[r2SCAN+rVV10] Ruddlesden-Popper Sr2ZrO4, stress-free (remark: not checked against measurements): energy relative to 1 perovskite SrZrO3 + 1 rock-salt SrO = 139.7 meV per formula unit
[hybrid DFT (HSE06)] polar Pca2₁ ZrO₂ containing Co on 6.25% of cation sites together with compensating O-site vacancies on 3.12% of O sites, fully relaxed Zr₃₀Co₂O₆₂ supercell, one special quasi-random structure (remark: not checked against measurements): theoretical bandgap (counting any defect levels) = 4.32 eV
[RPBE//rev-vdW-DF2] the reaction (Cp)* → cyclo[CCHCHCHCH]* + H* on Al/Sc-terminated Al3Sc(111) (remark: not checked against measurements): reaction energy with each species adsorbed separately = 0.31 eV
[transition-state theory on optB88-vdW//r2SCAN+rVV10] clean tungsten (110) surface, reaction Mo(PhEt)2 → C16H19Mo* + H* (by C-H scission; Mo(PhEt)2 = bis(ethylbenzene)molybdenum) at a full inhibitor layer of aniline (bound by aniline → C6H6N* + ½ H2; 2.0 per nm²), A = 1.48 nm², P = 10 Pa (remark: not checked against measurements; a structure isn't fully relaxed; assumes that the H is carried off; with estimated vibrations): log10(r_net / s⁻¹) per site at 150 °C, competing reactions neglected = 4.2, log10(r_net / s⁻¹) per site at 250 °C, competing reactions neglected = 4.1, log10(r_net / s⁻¹) per site at 350 °C, competing reactions neglected = 4.1